First-principles data

Task: estimate the HSE06 result for Sc on Hf's site in monoclinic HfO2 in P21/c (charge +1, spin 1, about C1 symmetry, nucleus: Hf with 7 O at 2.04 to 2.24 Å, 2.16 Å from the atom with the most spin) (remark: a lower, rearranged state exists; the isotropic part lacks core polarization).
Answer: ¹⁷⁷Hf A-tensor eigenvalue of smallest magnitude -8.35 MHz, hafnium-177 hyperfine interaction tensor eigenvalue with the middle absolute value -8.59 MHz and principal component of A(¹⁷⁷Hf) with the largest absolute value -9.69 MHz